First-principles data

Compound & Space group & Case & Method & Remark & WF [eV] \\
\hline
Mg$_{5}$VRh$_{6}$ intermetallic & Cmmm, no. 65 & (010) slab, 19.4-Å-thick slab & vdW-DF-C09 & - & 3.73 \\
hafnium tantalum carbide HfTaC$_{2}$ & P4/nmm, no. 129 & (100) slab, 9.6-Å-thick slab & HSE03 & - & 3.63 \\
Cr3Co & Cmcm & (001) surface, 8.0 Å film & optB88-vdW & doubtful & 4.78 \\
AuAl intermetallic & Pnma, no. 62 & (100) slab, 12.4-Å-thick slab & DFT (PBEsol) & - & 4.44 \\
FePtNi intermetallic & C2, no. 5 & (001) slab, 10.6-Å-thick slab & r2SCAN meta-GGA & - & 5.07 \\
TaSn2 & Fddd & (010) surface, 7.3 Å film & DFT-LDA & - & 4.17 \\
BaScZn$_{2}$ intermetallic & P4/mmm, no. 123 & (110) slab, 7.5-Å-thick slab & DFT (PBEsol) & - & 2.87 \\
(010)-oriented Sc$_{4}$AsTe$_{4}$ surface & C2/m, no. 12 & 8.0-Å-thick slab & r2SCAN meta-GGA & - & 4.01 \\
lanthanum chromium aluminum germanide La$_{3}$CrAl$_{3}$Ge$_{2}$ & P$\bar{6}$2m, no. 189 & (10$\bar{1}$0) slab, 12.4-Å-thick slab & r2SCAN meta-GGA & - & 2.62 \\
hafnium nickel germanide HfNi$_{3}$Ge$_{2}$ & P6$_{3}$/mmc, no. 194 & (10$\bar{1}$0) slab, 7.0-Å-thick slab & GAM & - & 4.43 \\
Y2Hf2N3 & C2/m & (001) surface, 10.9 Å film & r2SCAN+SOC & - & 3.72 \\
lanthanum scandium platinum germanide LaScPt$_{2}$Ge$_{2}$ & P$\bar{3}$m1, no. 164 & (10$\bar{1}$0) slab, 15.1-Å-thick slab & r2SCAN meta-GGA & - & 4.65 \\
BaY$_{4}$In$_{5}$ intermetallic & P4/mmm, no. 123 & (110) slab, 5.3-Å-thick slab & HSE06 hybrid DFT & - & 3.29 \\
Ta$_{3}$NbV intermetallic & C2/m, no. 12 & (010) slab, 4.5-Å-thick slab & HSE06 hybrid DFT & - & 4.55 \\
ScZrRuAg intermetallic & P4mm, no. 99 & (110) slab, 4.5-Å-thick slab & r2SCAN meta-GGA & - & 3.65 \\
Ir3Co & P-6m2 & (11-20) surface, 4.0 Å film & DFT (PBEsol) & - & 5.03 \\
VCo$_{3}$Ni$_{4}$ intermetallic & I4/mmm, no. 139 & (100) slab, 5.2-Å-thick slab & r2SCAN meta-GGA & doubtful & 4.62 \\
MgZrIrIn intermetallic & F$\bar{4}$3m, no. 216 & (110) slab, 9.3-Å-thick slab & SCAN+rVV10 & - & 3.93 \\
TbPtP & P-6m2 & (11-20) surface, 4.1 Å film & DFT (PBEsol) & - & 3.97 \\
YGaGe & P3m1 & (11-20) surface, 6.2 Å film & HSE06 hybrid DFT & doubtful: the cell's symmetry or starting geometry may have kept it from a lower structure & 4.17 \\
AuSn4 & - & (010) film, about 12 Å thick, with Sb for the outermost Sn & r2SCAN meta-GGA & - & 4.52 \\
Cu$_{5}$Al$_{4}$ intermetallic & I4/mmm, no. 139 & (110) slab, 11.1-Å-thick slab & HISS & doubtful: the k-mesh, or the interpolation on it, may be too coarse & 4.47 \\
W$_{2}$STe$_{3}$ & Pm, no. 6 & 2D sheet, 2 ML & DFT-LDA & doubtful & 4.59 \\
LaIrPdGa$_{2}$ intermetallic & P4/nmm, no. 129 & (100) slab, 4.3-Å-thick slab & HSE06 hybrid DFT & - & 3.39 \\